First-principles data

r2SCAN run on PtZrO4 (P-421m) finished: density = 8.14 g/cm3, E_hull (compound itself excluded from the hull) = 83 meV per atom, E_coh = 5.89 eV per atom
r2SCAN run on Mo6Ni16Ge7 (Fm-3m) finished: density = 9.41 g/cm3, E_coh = 4.85 eV per atom, Fermi-level density of states = 0.893 per eV per atom
revTPSS run on YReN2 (Pnma) finished: density = 10.79 g/cm3, Fermi-level density of states = 0.14 per eV per atom
r2SCAN+rVV10 run on SrMgTe2 (P3m1) finished: density = 4.23 g/cm3, E_coh = 3.59 eV per atom
r2SCAN run on strontium orthogermanate (Fddd) finished: density = 4.61 g/cm3, E_coh = 5.41 eV per atom
r2SCAN run on TiTaC2 (R-3m) finished: density = 9.86 g/cm3, E_hull (compound itself excluded from the hull) = 10 meV per atom, E_coh = 7.84 eV per atom, Fermi-level density of states = 0.28 per eV per atom
r2SCAN+D4 run on Fr3SbTe3 (Pnma) finished: density = 5.25 g/cm3, E_hull (compound itself excluded from the hull) = 18 meV per atom
r2SCAN run on GeSeS (P42/nmc) finished: density = 3.92 g/cm3, E_hull (compound itself excluded from the hull) = 62 meV per atom, E_coh = 3.40 eV per atom; vs lab value: GeSeS (β): density = 3.6 g/cm³ (phase obtained by shock compression)
HSE06+D3 run on (NH4)8TcO4(IO4)7 (P-4) finished: density = 3.08 g/cm3
r2SCAN run on Pt6Cu5As (Immm) finished: density = 15.72 g/cm3, E_hull (compound itself excluded from the hull) = 35 meV per atom, E_coh = 4.90 eV per atom, Fermi-level density of states = 0.37 per eV per atom
r2SCAN run on KPa2ScP4 (R-3m) finished: density = 5.82 g/cm3, E_hull (compound itself excluded from the hull) = 40 meV per atom, Fermi-level density of states = 0.54 per eV per atom
r2SCAN+rVV10 run on cadmium germanium nitride (I-42d) finished: density = 6.84 g/cm3, E_coh = 3.90 eV per atom